Crystal  Space group  Method  Remark  Total energy with respect to the P3121-ordered phase [meV/atom]
BPO4  C2  DFT-LDA  doubtful: it includes the strain energy of another functional's geometry  241.6